{"compound": "Si(111) surface with each topmost Si atom bonded to one H atom", "system": "etch step (*Si)GeHCl2 + HCl(g) → *SiH + GeHCl3(g) (HCl breaking the last Ge-Si back bond), periodic slab with a lateral area of 1.15 nm²", "method": "rev-vdW-DF2//r2SCAN+rVV10", "remark": "not checked against measurements", "pre-reaction adsorption energy (negative = favorable) [eV]": -0.25, "ΔE (separated reactants → separated products) [eV]": 0.04, "reaction energy ΔE_r (free reactants to adsorbed products, desorption excluded) [eV]": -0.25, "energy required to desorb the volatile reaction product [eV]": 0.29}